Calculated properties

tetragonal Ta4VMn5 (space group P4/mmm, #123) by PET-OMat-S (machine-learned potential) => G_Hill 103.0 GPa, VRH-averaged elastic modulus E 268.3 GPa, elastic constant C11 427.4 GPa, elastic constant C12 123.5 GPa, elastic constant C13 126.9 GPa, elastic constant C33 428.6 GPa